DFT results

At the DFT-HSE06 level, YCBr in C2/m (at the r2SCAN equilibrium geometry, lattice constants ordered b < a < c) (remark: without dispersion, so weakly bound layers or chains may lie too far apart) shows a product ρλ of resistivity and mean free path (constant mean free path, from the conductivity's mean over directions) of 27.6 ×10⁻¹⁶ Ω m².
According to LAK, YPdAl in Pnma (r2SCAN structure, axes b < a < c) has a product ρλ of resistivity and mean free path (constant mean free path, along a) of 18.7 ×10⁻¹⁶ Ω m², a product ρλ of resistivity and mean free path (constant mean free path, along b) of 16.8 ×10⁻¹⁶ Ω m², a product ρλ of resistivity and mean free path (constant mean free path, along c) of 25.9 ×10⁻¹⁶ Ω m² and a product ρλ of resistivity and mean free path (constant mean free path, from the conductivity's mean over directions) of 19.8 ×10⁻¹⁶ Ω m².
According to LAK, Li2BaSi in Pmmn (r2SCAN structure, axes a < c < b) (remark: its Fermi surface is small, so slight doping could change this greatly) has a product ρλ of resistivity and mean free path (constant mean free path, along a) of 362 ×10⁻¹⁶ Ω m², a product ρλ of resistivity and mean free path (constant mean free path, along b) of 787 ×10⁻¹⁶ Ω m², a product ρλ of resistivity and mean free path (constant mean free path, along c) of 637 ×10⁻¹⁶ Ω m² and a product ρλ of resistivity and mean free path (constant mean free path, from the conductivity's mean over directions) of 536 ×10⁻¹⁶ Ω m².
At the DFT-r2SCAN level, BaRu3Sn6 in Cmcm (r2SCAN structure, axes c < a < b) shows a product ρλ of resistivity and mean free path (constant mean free path, along a) of 38.2 ×10⁻¹⁶ Ω m², a product ρλ of resistivity and mean free path (constant mean free path, along b) of 309 ×10⁻¹⁶ Ω m², a product ρλ of resistivity and mean free path (constant mean free path, along c) of 18.9 ×10⁻¹⁶ Ω m² and a product ρλ of resistivity and mean free path (constant mean free path, from the conductivity's mean over directions) of 36.4 ×10⁻¹⁶ Ω m².
According to DFT-r2SCAN, CsC8 in P6/mmm (r²SCAN geometry) has a product ρλ of resistivity and mean free path (constant mean free path, along a) of 15.4 ×10⁻¹⁶ Ω m², a product ρλ of resistivity and mean free path (constant mean free path, along c) of 177 ×10⁻¹⁶ Ω m² and a product ρλ of resistivity and mean free path (constant mean free path, from the conductivity's mean over directions) of 22.1 ×10⁻¹⁶ Ω m².
At the DFT-HSE06 level, SrAg in Pnma (relaxed using the r2SCAN functional, b the shortest axis and a the longest) shows a product ρλ of resistivity and mean free path (constant mean free path, along a) of 20.3 ×10⁻¹⁶ Ω m², a product ρλ of resistivity and mean free path (constant mean free path, along b) of 16.8 ×10⁻¹⁶ Ω m², a product ρλ of resistivity and mean free path (constant mean free path, along c) of 30.5 ×10⁻¹⁶ Ω m² and a product ρλ of resistivity and mean free path (constant mean free path, from the conductivity's mean over directions) of 21.2 ×10⁻¹⁶ Ω m².
According to r2SCAN with spin–orbit coupling, CsCl-type MgPd in Pm-3m (r²SCAN geometry) (remark: the lattice has imaginary phonons at 295 K in one or more functionals) has a product ρλ of resistivity and mean free path (constant mean free path) of 8.17 ×10⁻¹⁶ Ω m².
According to DFT-HSE06, Hf3Ir5B2 in P4/mbm (r2SCAN structure) has a product ρλ of resistivity and mean free path (constant mean free path, along a) of 518 ×10⁻¹⁶ Ω m², a product ρλ of resistivity and mean free path (constant mean free path, along c) of 5.56 ×10⁻¹⁶ Ω m² and a product ρλ of resistivity and mean free path (constant mean free path, from the conductivity's mean over directions) of 16.3 ×10⁻¹⁶ Ω m².
According to RPBE, PtIn2 in Fm-3m (remark: not checked against measurements) has a product ρλ of resistivity and mean free path (constant mean free path) of 9.94 ×10⁻¹⁶ Ω m².
At the DFT-r2SCAN level, β-Ca (remark: not checked against measurements; the lattice has imaginary phonons at 295 K in one or more functionals) shows a product ρλ of resistivity and mean free path (constant mean free path) of 11.0 ×10⁻¹⁶ Ω m².
According to DFT-PBEsol, HfOsGe in P-62m (r2SCAN structure) has a product ρλ of resistivity and mean free path (constant mean free path, along a) of 38.1 ×10⁻¹⁶ Ω m², a product ρλ of resistivity and mean free path (constant mean free path, along c) of 7.33 ×10⁻¹⁶ Ω m² and a product ρλ of resistivity and mean free path (constant mean free path, from the conductivity's mean over directions) of 15.9 ×10⁻¹⁶ Ω m².
At the DFT-HSE06 level, Ba2Cu3P4 in Ibam (r2SCAN cell and atomic positions, with b > a > c) shows a product ρλ of resistivity and mean free path (constant mean free path, along a) of 23.6 ×10⁻¹⁶ Ω m², a product ρλ of resistivity and mean free path (constant mean free path, along b) of 40.9 ×10⁻¹⁶ Ω m², a product ρλ of resistivity and mean free path (constant mean free path, along c) of 29.9 ×10⁻¹⁶ Ω m² and a product ρλ of resistivity and mean free path (constant mean free path, from the conductivity's mean over directions) of 29.9 ×10⁻¹⁶ Ω m².
According to r2SCAN with spin–orbit coupling, LiSr2Ge3 in Fmmm (r2SCAN-relaxed structure, a < b < c) has a product ρλ of resistivity and mean free path (constant mean free path, along a) of 60.0 ×10⁻¹⁶ Ω m², a product ρλ of resistivity and mean free path (constant mean free path, along b) of 161 ×10⁻¹⁶ Ω m², a product ρλ of resistivity and mean free path (constant mean free path, along c) of 100 ×10⁻¹⁶ Ω m² and a product ρλ of resistivity and mean free path (constant mean free path, from the conductivity's mean over directions) of 91.2 ×10⁻¹⁶ Ω m².
According to DFT-r2SCAN, LuNi4As2 in P4_2/mnm (r²SCAN geometry) has a product ρλ of resistivity and mean free path (constant mean free path, along a) of 23.0 ×10⁻¹⁶ Ω m², a product ρλ of resistivity and mean free path (constant mean free path, along c) of 11.1 ×10⁻¹⁶ Ω m² and a product ρλ of resistivity and mean free path (constant mean free path, from the conductivity's mean over directions) of 17.0 ×10⁻¹⁶ Ω m².
At the TASK level, rock-salt HfN (remark: not checked against measurements) shows a product ρλ of resistivity and mean free path (constant mean free path) of 6.60 ×10⁻¹⁶ Ω m².
At the r2SCAN with spin–orbit coupling level, ZrRhGe in Pnma (at the r2SCAN equilibrium geometry, lattice constants ordered b < a < c) shows a product ρλ of resistivity and mean free path (constant mean free path, along a) of 23.6 ×10⁻¹⁶ Ω m², a product ρλ of resistivity and mean free path (constant mean free path, along b) of 15.6 ×10⁻¹⁶ Ω m², a product ρλ of resistivity and mean free path (constant mean free path, along c) of 15.1 ×10⁻¹⁶ Ω m² and a product ρλ of resistivity and mean free path (constant mean free path, from the conductivity's mean over directions) of 17.4 ×10⁻¹⁶ Ω m².
According to DFT-PBEsol, YAlSi in Cmcm (geometry optimized at the r²SCAN level, axis convention a < c < b) has a product ρλ of resistivity and mean free path (constant mean free path, along a) of 13.3 ×10⁻¹⁶ Ω m², a product ρλ of resistivity and mean free path (constant mean free path, along b) of 33.0 ×10⁻¹⁶ Ω m², a product ρλ of resistivity and mean free path (constant mean free path, along c) of 20.1 ×10⁻¹⁶ Ω m² and a product ρλ of resistivity and mean free path (constant mean free path, from the conductivity's mean over directions) of 19.3 ×10⁻¹⁶ Ω m².
At the r2SCAN with spin–orbit coupling level, cubic Laves phase NaAu2 (r²SCAN geometry) shows a product ρλ of resistivity and mean free path (constant mean free path) of 15.9 ×10⁻¹⁶ Ω m².
At the LAK level, NbReSi in P-62m (r²SCAN geometry) shows a product ρλ of resistivity and mean free path (constant mean free path, along a) of 28.6 ×10⁻¹⁶ Ω m², a product ρλ of resistivity and mean free path (constant mean free path, along c) of 11.1 ×10⁻¹⁶ Ω m² and a product ρλ of resistivity and mean free path (constant mean free path, from the conductivity's mean over directions) of 18.7 ×10⁻¹⁶ Ω m².
At the DFT-r2SCAN level, AgBiO3 in R-3 (r²SCAN geometry) (remark: its Fermi surface is small, so slight doping could change this greatly) shows a product ρλ of resistivity and mean free path (constant mean free path, along a) of 201 ×10⁻¹⁶ Ω m², a product ρλ of resistivity and mean free path (constant mean free path, along c) of 168 ×10⁻¹⁶ Ω m² and a product ρλ of resistivity and mean free path (constant mean free path, from the conductivity's mean over directions) of 189 ×10⁻¹⁶ Ω m².
According to DFT-HSE06, ZrCo2Si2 in I4/mmm (remark: not checked against measurements; this method has a lower state, which isn't used) has a product ρλ of resistivity and mean free path (constant mean free path, along a) of 18.2 ×10⁻¹⁶ Ω m², a product ρλ of resistivity and mean free path (constant mean free path, along c) of 9.29 ×10⁻¹⁶ Ω m² and a product ρλ of resistivity and mean free path (constant mean free path, averaged over directions) of 13.8 ×10⁻¹⁶ Ω m².
According to r2SCAN with spin–orbit coupling, TlCu6S4 in I4/mmm (r²SCAN geometry) has a product ρλ of resistivity and mean free path (constant mean free path, along a) of 26.3 ×10⁻¹⁶ Ω m², a product ρλ of resistivity and mean free path (constant mean free path, along c) of 144 ×10⁻¹⁶ Ω m² and a product ρλ of resistivity and mean free path (constant mean free path, from the conductivity's mean over directions) of 36.2 ×10⁻¹⁶ Ω m².
According to DFT-r2SCAN, LaCu2Sn2 in P4/nmm (r2SCAN structure) has a product ρλ of resistivity and mean free path (constant mean free path, along a) of 15.0 ×10⁻¹⁶ Ω m², a product ρλ of resistivity and mean free path (constant mean free path, along c) of 25.5 ×10⁻¹⁶ Ω m² and a product ρλ of resistivity and mean free path (constant mean free path, from the conductivity's mean over directions) of 17.3 ×10⁻¹⁶ Ω m².
At the DFT-PBEsol level, π-Mg3FeAl9Si5 (r²SCAN geometry) shows a product ρλ of resistivity and mean free path (constant mean free path, along a) of 27.9 ×10⁻¹⁶ Ω m², a product ρλ of resistivity and mean free path (constant mean free path, along c) of 26.1 ×10⁻¹⁶ Ω m² and a product ρλ of resistivity and mean free path (constant mean free path, from the conductivity's mean over directions) of 27.3 ×10⁻¹⁶ Ω m².